SiCl2CH3 adsorbate on Ni-terminated δ-Ni2Si(100) (lattice axes b < a < c) by rev-vdW-DF2 -> shortest bond from adsorbate Si to surface Ni 2.32 Å, shortest bond from adsorbate Cl to surface Ni 2.28 Å, C-H bond length within the adsorbate 1.10 Å, C-Si bond length within the adsorbate 1.87 Å, Si-Cl bond length within the adsorbate 2.24 Å
SiH3 on an initially clean (110) surface of NiAl, coverage 1.08 per nm², intact by RPBE -> shortest bond from adsorbate Si to surface Ni 2.32 Å
SiH2(NHtBu)2 adsorbed on bare NiSi(010), in the setting Pnma, whose b is the shortest axis, coverage 0.44 per nm², intact by rev-vdW-DF2 (remark: the thin slab distorts; the surface is metastable, as it has a lower form) -> shortest bond from adsorbate Si to surface Ni 2.26 Å
SiH on Ni(111) by rev-vdW-DF2 -> shortest bond from adsorbate Si to surface Ni 2.19 Å, Si-H bond length within the adsorbate 1.50 Å
SiH4 adsorbed on bare NiO(100), coverage 0.73 per nm², intact by r2SCAN+rVV10 (remark: no Hubbard U) -> shortest bond from adsorbate Si to surface Ni 2.68 Å, shortest bond from adsorbate H to surface Ni 1.72 Å, shortest bond from adsorbate Si to surface O 1.70 Å, largest change in Si-H bond length on adsorption 0.180 Å